Task: estimate the PET-OMAD-S (machine-learned potential) result for a neutral Pb vacancy in PbSiGe2 [R3m] (28-atom cell, from the pure elements).
Answer: formation energy 0.45 eV

Task: estimate the PBEsol result for GaBP2 [P3m1].
Answer: volume 15.5 Å³ per atom

Q: What does PBE give for the (001) surface of zirconium boride (ZrB<sub>12</sub>) [Fm-3m] (7.4-Å-thick slab) (remark: doubtful: it includes the strain energy of another functional's geometry)?
A: The surface energy is 3.82 J/m².

Q: What does LDA give for the Cu-Au-Zn compound Cu<sub>2</sub>Au<sub>7</sub>Zn<sub>3</sub> [P-62m]?
A: The density of states within about 0.4 eV of the Fermi level is 0.286 states/eV per atom and the energy of mixing from Cu3Zn and Au3Zn in the P-6m2 structure is 24.96 meV/atom.

Task: estimate the LDA result for the ordered LiTa<sub>0.5</sub>Nb<sub>0.5</sub>N<sub>2</sub> (010) surface [C2/m] (4.6-Å-thick slab).
Answer: mean distance to the nearest neighbour 2.012 Å, distance between the film's outermost nuclei 3.004 Å and shortest distance between two atoms 1.957 Å

Q: What does MACE-MPA-0 (machine-learned potential) give for Ge at the P position in gallium phosphide (GaP) [P3m1] (1 in every 18 substituted)?
A: The substitution energy is 1.06 eV.

Task: estimate the optB88-vdW result for a neutral vacant S site (site 3 of 5) in a sheet of ordered Sc<sub>2</sub>Se<sub>0.5</sub>S<sub>2.5</sub> (30 atoms per supercell) (remark: doubtful).
Answer: electron affinity 5.25 eV

Task: estimate the MACE-MPA-0 (machine-learned potential) result for ordered Si<sub>0.75</sub>Ge<sub>0.25</sub>O<sub>2</sub> [P-4m2].
Answer: formation energy -2.64 eV per atom